Calculated properties

- SiB2S3 in R-3: r²SCAN crystal density 2.07 g/cc, energy above the lowest-energy combination of other phases 39 meV per atom, cohesive energy (E$_{coh}$) 4.86 eV/atom, DOS(E$_F$) 0.18 per eV per atom
- Ti2 W1 in P-3m1, #164: r2SCAN+rVV10 K$_0$ 169 GPa
- TaMo in Cmmm: r²SCAN RMS Fermi velocity v$_F$,rms 7.24 10⁵ m/s, a-axis plasma frequency 7.23 eV, intraband plasma frequency for b-axis polarisation 5.85 eV, c-axis plasma frequency 6.73 eV
- Ag4 Al1 Ba1(11-20) surface in P-6m2, #187: r²SCAN γ$_{surf}$ 0.78 J/m^2